First-principles data

| Compound | Symmetry | Method | Contraction due to the RPA correction [%] |
|---|---|---|---|
| Ga4Ag8Sr | I4/mmm | derived from our DFT code (r2SCAN) and from the RPA on the volume (on r2SCAN's orbitals) | 0.9 |
| Ni4Zr3Sb4 | I-42m | derived from our DFT code (r2SCAN) and from the RPA on the volume (on r2SCAN's orbitals) | 0.4 |
| InNiMgLi | F-43m | derived from ABINIT (r2SCAN) and from the RPA on the volume (on r2SCAN's orbitals) | -0.6 |
| InMg2SbN4 | Pmn21 | derived from our DFT code (r2SCAN) and from the RPA on the volume (on r2SCAN's orbitals) | 0.3 |
| AlAgTe2 | I-42d | derived from our DFT code (r2SCAN) and from the RPA on the volume (on r2SCAN's orbitals) | 0.7 |
| half-Heusler ZnLiAs | F-43m | derived from our DFT code (r2SCAN) and from the RPA on the volume (on r2SCAN's orbitals) | -1.3 |
| Ag6Al | C2/m | derived from our DFT code (r2SCAN) and from the RPA on the volume (on r2SCAN's orbitals) | 0.8 |
| NaAg3O2 | Ibam | derived from our DFT code (r2SCAN) and from the RPA on the volume (on PBEsol's orbitals) | -1.0 |
| Zn2AuAg | Fm-3m | derived from VASP (r2SCAN) and from the RPA on the volume (on r2SCAN's orbitals) | -0.1 |
| cubic antiperovskite Ca3SbN | - | derived from our DFT code (r2SCAN) and from the RPA on the volume (on r2SCAN's orbitals) | 0.2 |
| Li4Ge3 | C2/m | derived from ABINIT (r2SCAN) and from the RPA on the volume (on r2SCAN's orbitals) | 2.9 |
| In3Te2 | R-3m | derived from our DFT code (r2SCAN) and from the RPA on the volume (on r2SCAN's orbitals) | 1.6 |
| GaMg2SbN4 | Pmn21 | derived from our DFT code (r2SCAN) and from the RPA on the volume (on r2SCAN's orbitals) | -0.1 |
| ThAg2Tl2Se4 | C2/m | derived from our DFT code (r2SCAN) and from the RPA on the volume (on r2SCAN's orbitals) | 2.9 |
| Mg2BaSb2 | P-3m1 | derived from our DFT code (r2SCAN) and from the RPA on the volume (on r2SCAN's orbitals) | 2.6 |
| Ga2AgTe3I | P1 | derived from our DFT code (r2SCAN) and from the RPA on the volume (on r2SCAN's orbitals) | 3.4 |